{"compound": "Al2GeSe", "space_group": "No. 122", "method": "HSE06", "HSE06 minimum same-k energy spacing from the lowest conduction band to the next near the conduction band minimum (up to 5 eV) [eV]": 0.00}